Computed values

When hexagonal SrIn2Ag3 (space group P6/mmm, no. 191) is calculated with SCAN (remark: doubtful: it includes the strain energy of another functional's geometry), the formation energy is -0.3 eV/atom.
When rhombohedral Fe7Ni (space group R-3m, no. 166) is calculated with DFT-r2SCAN, the volume is 12 Å³/atom.
We ran DFT-HSE06 on tetragonal CuInSe2 (space group P-4m2, no. 115) and found that its calculated band gap is 0.7 eV. When CuInSe2 (I-42d) is measured, the band gap is 1.0 eV.
We ran DFT-r2SCAN on monoclinic Ag2BiAsO6 (space group C2, no. 5) (uniaxial strain ε = -1.2% along [100]) and found that its energy relative to the unstrained cell is 0.912 meV/atom and its uniaxial stress, positive in tension is -1.717 GPa.